{"compound": "BaAgPuO5", "space_group": "C2/c", "method": "r2SCAN meta-GGA", "Pu–O nearest-neighbor distance [Å]": 1.87, "Ag–O nearest-neighbor distance [Å]": 2.16, "Ba–O nearest-neighbor distance [Å]": 2.66}
{"compound": "tetragonal Zn3MgSr4", "space_group": "P4/mmm, tetragonal", "method": "r2SCAN meta-GGA", "Sr–Zn nearest-neighbor distance [Å]": 3.38, "Sr–Mg nearest-neighbor distance [Å]": 3.48}
{"compound": "V2Pd8Si", "space_group": "Immm", "method": "r2SCAN meta-GGA", "Pd–Si nearest-neighbor distance [Å]": 2.31, "shortest Pd–Pd distance [Å]": 2.66, "V–Pd nearest-neighbor distance [Å]": 2.68}
{"compound": "Ti5Al", "space_group": "Cmmm", "method": "r2SCAN meta-GGA", "shortest Ti–Ti distance [Å]": 2.87, "Ti–Al nearest-neighbor distance [Å]": 2.88}
{"compound": "cubic Sn3Mg8Ge", "space_group": "Pm-3m, cubic", "method": "r2SCAN meta-GGA", "Mg–Ge nearest-neighbor distance [Å]": 2.83, "Mg–Sn nearest-neighbor distance [Å]": 2.91}
{"compound": "trigonal VCrKBr6", "space_group": "P-31c, trigonal", "method": "r2SCAN+U+rVV10", "Cr–Br nearest-neighbor distance [Å]": 2.53, "V–Br nearest-neighbor distance [Å]": 2.63, "K–Br nearest-neighbor distance [Å]": 3.21}
{"compound": "cubic TiCu3NaSe4", "space_group": "P-43m, cubic", "method": "r2SCAN meta-GGA", "Ti–Se nearest-neighbor distance [Å]": 2.37, "Cu–Se nearest-neighbor distance [Å]": 2.49, "Na–Se nearest-neighbor distance [Å]": 2.70}
{"compound": "hexagonal NiHfP", "space_group": "P63/mmc, hexagonal", "method": "r2SCAN meta-GGA", "Ni–P nearest-neighbor distance [Å]": 2.14, "Hf–Ni nearest-neighbor distance [Å]": 2.79, "Hf–P nearest-neighbor distance [Å]": 2.79}
{"compound": "Rb3SmV2O8", "space_group": "P-3m1", "method": "r2SCAN meta-GGA", "V–O nearest-neighbor distance [Å]": 1.65, "Sm–O nearest-neighbor distance [Å]": 2.32, "Rb–O nearest-neighbor distance [Å]": 2.72}
{"compound": "monoclinic NbPuO4", "space_group": "C2/c, monoclinic", "method": "r2SCAN meta-GGA", "Nb–O nearest-neighbor distance [Å]": 1.87, "Pu–O nearest-neighbor distance [Å]": 2.40}
{"compound": "monoclinic C7H11N3O", "space_group": "P21/m, monoclinic", "method": "r2SCAN+rVV10", "C–H nearest-neighbor distance [Å]": 1.08, "C–N nearest-neighbor distance [Å]": 1.19, "C–O nearest-neighbor distance [Å]": 1.21}
{"compound": "orthorhombic AuWTa2", "space_group": "Cmmm, orthorhombic", "method": "r2SCAN meta-GGA", "shortest Au–Au distance [Å]": 2.79, "shortest Ta–Ta distance [Å]": 2.79, "shortest W–W distance [Å]": 2.79}
{"compound": "Li2AgScBr6", "space_group": "R3", "method": "r2SCAN+rVV10", "Sc–Br nearest-neighbor distance [Å]": 2.64, "Li–Br nearest-neighbor distance [Å]": 2.66, "Ag–Br nearest-neighbor distance [Å]": 2.75}
{"compound": "Rb2Sc2TiS6", "space_group": "C2/m", "method": "r2SCAN+rVV10", "Ti–S nearest-neighbor distance [Å]": 2.46, "Sc–S nearest-neighbor distance [Å]": 2.57, "Rb–S nearest-neighbor distance [Å]": 3.24}
{"compound": "monoclinic VO5P", "space_group": "P21/c, monoclinic", "method": "r2SCAN meta-GGA", "P–O nearest-neighbor distance [Å]": 1.52, "V–O nearest-neighbor distance [Å]": 1.57}
{"compound": "cubic PaTl2SbO6", "space_group": "Fm-3m, cubic", "method": "r2SCAN meta-GGA", "Sb–O nearest-neighbor distance [Å]": 2.01, "Pa–O nearest-neighbor distance [Å]": 2.19, "Tl–O nearest-neighbor distance [Å]": 2.97}
{"compound": "LaMnRuP2", "space_group": "I-4m2", "method": "r2SCAN meta-GGA", "Mn–P nearest-neighbor distance [Å]": 2.34, "Ru–P nearest-neighbor distance [Å]": 2.34, "La–P nearest-neighbor distance [Å]": 3.19}
{"compound": "orthorhombic RhCaAs2", "space_group": "Pnma, orthorhombic", "method": "r2SCAN meta-GGA", "Rh–As nearest-neighbor distance [Å]": 2.44, "shortest As–As distance [Å]": 2.55, "Ca–As nearest-neighbor distance [Å]": 2.98}
{"compound": "Cs2AgGaCl6", "space_group": "Fm-3m", "method": "r2SCAN+rVV10", "Ga–Cl nearest-neighbor distance [Å]": 2.39, "Ag–Cl nearest-neighbor distance [Å]": 2.70, "Cs–Cl nearest-neighbor distance [Å]": 3.60}
{"compound": "triclinic C20H22F4I2N4O2", "space_group": "P-1, triclinic", "method": "r2SCAN+rVV10", "C–I nearest-neighbor distance [Å]": 2.19}
{"compound": "AlVO4", "space_group": "I-4", "method": "r2SCAN meta-GGA", "V–O nearest-neighbor distance [Å]": 1.70, "Al–O nearest-neighbor distance [Å]": 1.75}
{"compound": "monoclinic PaCaCs2S4", "space_group": "P2/m, monoclinic", "method": "r2SCAN+rVV10", "Pa–S nearest-neighbor distance [Å]": 2.71, "Ca–S nearest-neighbor distance [Å]": 2.86, "Cs–S nearest-neighbor distance [Å]": 3.43}
{"compound": "monoclinic C11H8Cl2N2OZn", "space_group": "C2/c, monoclinic", "method": "r2SCAN+rVV10", "H–C nearest-neighbor distance [Å]": 1.08, "C–O nearest-neighbor distance [Å]": 1.22, "N–C nearest-neighbor distance [Å]": 1.34, "shortest C–C distance [Å]": 1.38, "N–Zn nearest-neighbor distance [Å]": 2.04, "Zn–Cl nearest-neighbor distance [Å]": 2.21}
{"compound": "Rb2K5Au3O2", "space_group": "I4/mmm", "method": "r2SCAN meta-GGA", "K–O nearest-neighbor distance [Å]": 2.61, "Rb–O nearest-neighbor distance [Å]": 2.68, "K–Au nearest-neighbor distance [Å]": 3.54}
{"compound": "monoclinic GaCsTe2", "space_group": "C2/c, monoclinic", "method": "r2SCAN+rVV10", "Ga–Te nearest-neighbor distance [Å]": 2.60, "Cs–Te nearest-neighbor distance [Å]": 3.80}
{"compound": "monoclinic PtY3Ge3", "space_group": "C2/m, monoclinic", "method": "r2SCAN meta-GGA", "Pt–Ge nearest-neighbor distance [Å]": 2.51, "shortest Ge–Ge distance [Å]": 2.65, "Y–Ge nearest-neighbor distance [Å]": 2.92}
{"compound": "C4H8N2O2", "space_group": "Pbca", "method": "r2SCAN+rVV10", "H–N nearest-neighbor distance [Å]": 1.02, "C–H nearest-neighbor distance [Å]": 1.09, "C–O nearest-neighbor distance [Å]": 1.24}
{"compound": "tetragonal Zn2AuTi3", "space_group": "P4/mmm, tetragonal", "method": "r2SCAN meta-GGA", "Ti–Zn nearest-neighbor distance [Å]": 2.77, "shortest Au–Au distance [Å]": 2.86}
{"compound": "tetragonal Al2Ag2Y", "space_group": "I4/mmm, tetragonal", "method": "r2SCAN meta-GGA", "shortest Al–Al distance [Å]": 2.51, "Ag–Al nearest-neighbor distance [Å]": 2.58, "Y–Al nearest-neighbor distance [Å]": 3.31}
{"compound": "monoclinic SnNiSc2", "space_group": "P21/m, monoclinic", "method": "r2SCAN meta-GGA", "Sc–Ni nearest-neighbor distance [Å]": 2.72, "Ni–Sn nearest-neighbor distance [Å]": 2.73}
{"compound": "Rh2Pd4Pt5", "space_group": "C2/m", "method": "r2SCAN meta-GGA", "shortest Rh–Rh distance [Å]": 2.71, "shortest Pt–Pt distance [Å]": 2.73, "shortest Pd–Pd distance [Å]": 2.74}
{"compound": "monoclinic Mn5NaCl12", "space_group": "C2/m, monoclinic", "method": "r2SCAN+U+rVV10", "Mn–Cl nearest-neighbor distance [Å]": 2.42, "Na–Cl nearest-neighbor distance [Å]": 2.70}